Computed values

## MgTi₄N₅ in No. 87, spin-orbit: if heavy
r2SCAN meta-GGA results
Allen-Dynes logarithmic average frequency ω_ln (r2SCAN, any SOC correction included): 37.1 meV
London magnetic penetration depth of the defect-free crystal (r2SCAN plus any SOC correction): 47 nm
ξ_clean (r²SCAN, incl. spin-orbit coupling correction, if any): 274 nm
r2SCAN Fermi-surface spread of the superconducting gap Δ_k, including any spin-orbit correction: 75 %
λ × mean-squared phonon energy from r2SCAN (SOC correction included, if any): 949 meV²

## TiNb₂Se in No. 129, spin-orbit: if heavy
r2SCAN meta-GGA results
Allen-Dynes logarithmic average frequency ω_ln (r2SCAN, any SOC correction included): 17.0 meV
London magnetic penetration depth of the defect-free crystal (r2SCAN plus any SOC correction): 52 nm
ξ_clean (r²SCAN, incl. spin-orbit coupling correction, if any): 121 nm
r2SCAN Fermi-surface spread of the superconducting gap Δ_k, including any spin-orbit correction: 64 %
λ × mean-squared phonon energy from r2SCAN (SOC correction included, if any): 246 meV²

## TiAl₇ in No. 129, spin-orbit: if heavy
r2SCAN meta-GGA results
Allen-Dynes logarithmic average frequency ω_ln (r2SCAN, any SOC correction included): 25.7 meV
London magnetic penetration depth of the defect-free crystal (r2SCAN plus any SOC correction): 48 nm
ξ_clean (r²SCAN, incl. spin-orbit coupling correction, if any): 5644 nm
λ × mean-squared phonon energy from r2SCAN (SOC correction included, if any): 311 meV²

## BaGe in No. 63, spin-orbit: if heavy
r2SCAN meta-GGA results
Allen-Dynes logarithmic average frequency ω_ln (r2SCAN, any SOC correction included): 9.9 meV
λ × mean-squared phonon energy from r2SCAN (SOC correction included, if any): 29 meV²

## Nb₂Mo₂C₃ in No. 12, spin-orbit: if heavy
r2SCAN meta-GGA results
Allen-Dynes logarithmic average frequency ω_ln (r2SCAN, any SOC correction included): 26.0 meV
London magnetic penetration depth of the defect-free crystal (r2SCAN plus any SOC correction): 63 nm
ξ_clean (r²SCAN, incl. spin-orbit coupling correction, if any): 46 nm
r2SCAN Fermi-surface spread of the superconducting gap Δ_k, including any spin-orbit correction: 49 %
λ × mean-squared phonon energy from r2SCAN (SOC correction included, if any): 1074 meV²

## Ca2ZnC6 in P-3m1, spin-orbit: if heavy
r2SCAN meta-GGA results
Allen-Dynes logarithmic average frequency ω_ln (r2SCAN, any SOC correction included): 16.9 meV
London magnetic penetration depth of the defect-free crystal (r2SCAN plus any SOC correction): 57 nm
ξ_clean (r²SCAN, incl. spin-orbit coupling correction, if any): 4066 nm
λ × mean-squared phonon energy from r2SCAN (SOC correction included, if any): 1404 meV²

## B1 AlP, spin-orbit: if heavy
r2SCAN meta-GGA results
Allen-Dynes logarithmic average frequency ω_ln (r2SCAN, any SOC correction included): 19.8 meV
London magnetic penetration depth of the defect-free crystal (r2SCAN plus any SOC correction): 59 nm
ξ_clean (r²SCAN, incl. spin-orbit coupling correction, if any): 43 nm
r2SCAN Fermi-surface spread of the superconducting gap Δ_k, including any spin-orbit correction: 41 %
λ × mean-squared phonon energy from r2SCAN (SOC correction included, if any): 534 meV²
clean-limit depairing current density: 68 MA/cm²

## CaY₇N₈ in No. 225, spin-orbit: if heavy
r2SCAN meta-GGA results
Allen-Dynes logarithmic average frequency ω_ln (r2SCAN, any SOC correction included): 33.4 meV
λ × mean-squared phonon energy from r2SCAN (SOC correction included, if any): 295 meV²